Simulation summary

formula	space group	functional	band gap with spin-orbit coupling in HSE06 [eV]	spin splitting at the valence edge in HSE06 [meV]	linear coefficient of the valence edge's spin splitting in HSE06 [eV Å]	share of Rashba's pattern in the valence edge's spins in HSE06 [%]	spin splitting at the conduction edge in HSE06 [meV]	linear coefficient of the conduction edge's spin splitting in HSE06 [eV Å]
K6Li3Al3Sb2As4	Ibam	HSE06 with spin-orbit coupling	1.94	0.000	0.00	0.00	0.000	0.00
NbGa24B7N32	P1, triclinic	HSE06 with spin-orbit coupling	1.65	3	0.02	0.00	0.000	0.04